First-principles data

* bare Si0.5Ge0.5(100), with buckled dimers (p(2×2)), etch step XeF2(g) → F (on 1 Si) + XeF (on 1 Ge) (XeF2 breaking its Xe-F bond), 1.22 nm² cell: HSE06-D3(BJ)//r²SCAN+rVV10 (remark: not checked against measurements; one random arrangement of the alloy) reaction energy (from the separated reactants to the product) -4.17 eV